First-principles data

Crystal & Case & Method & Remark & Gibbs energy of the reactant complex relative to the separated reactants (25 °C) [kJ/mol] & Gibbs energy of the second transition state relative to the separated reactants (In-N breaks and H transfer, 25 °C) [kJ/mol] & Gibbs energy of the product complex relative to the separated reactants (25 °C) [kJ/mol] \\
\hline
aqueous In(OH)$_{2}$(H$_{2}$O)-NHIn(OH)$_{2}$(H$_{2}$O) + HF reaction (In–N cleavage, InN cluster model) & 3 further explicit waters, etchant at 1 mol/L, a path on which the metal first binds the new group & LC-ωPBE-D3(BJ)/SMD//B3LYP-D4 & this method missed its lab check; includes the metal's uptake of water; the metal may hold too few waters; forms with a further bridge, which can be much lower, were left out & -57.8 & -3.0 & -77.4 \\